Calculated properties

HSE06 ΔSCF run on a-Al2O3 on a-InGaZnO4, O atom (bonded to 1 H at 0.98 Å, 1 Ga at 1.92 Å and 2 In at 2.23 to 2.47 Å; bonded to the added H; 5.8 Å into the amorphous InGaZnO4 from the interface) at C on O's site with added H (charge +7; 4.6 Å into the amorphous InGaZnO4 from the interface) in a stack (remark: atoms' shifts narrowly missed their lab check; one small model of the interface; includes a wider rearrangement of the stack; an unsure alignment; atoms move off their sites) finished: EB(O 1s, with defect) − EB(O 1s, same atom without defect) = 2.87 eV